Simulation summary

GGA-PBEsol run on NpS (space group No. 225) finished: cell volume per atom = 19.9 Å3/atom